Simulation summary

Compound & Symmetry & Theory & Plasma frequency [eV] & Root-mean-square Fermi velocity [×10⁵ m/s] & Interconnect figure of merit ρλ [×10⁻¹⁶ Ω m²] & Lowest plasma frequency ω_p [eV] & Maximum plasma frequency [eV] & Electrical resistivity times electron mean free path (ρ·λ) for transport along the best axis [×10⁻¹⁶ Ω m²] \\
\hline
Al2Au4Cu3 & C2/m & r2SCAN & 8.19 & 11.8 & 8.76 & 7.83 & 8.65 & 7.98 \\
ordered ScTe0.2Se0.8 & Immm & r2SCAN & 4.76 & 5.44 & 12.6 & 4.35 & 5.33 & 10.3 \\
AgPt4Fe3 & P4/mmm & r2SCAN & 6.46 & 6.16 & 8.75 & 5.19 & 7.01 & 7.02 \\
IrHoGe & Pnma & r2SCAN & 2.73 & 4.15 & 29.1 & 2.20 & 3.01 & 22.4 \\
Ga2Pd2Mg3 & R-3m & r2SCAN & 6.27 & 10.4 & 13.5 & 2.65 & 7.45 & 9.70 \\
GaCu2Te2Se & Cc & r2SCAN+rVV10 & 2.76 & 4.14 & 28.5 & 2.32 & 3.23 & 20.2 \\
Y8Te & P-62m & r2SCAN & 2.15 & 2.62 & 28.9 & 1.29 & 3.25 & 13.0 \\
Sn6Co6Y & P6/mmm & r2SCAN & 2.34 & 2.38 & 23.4 & 2.32 & 2.39 & 22.4 \\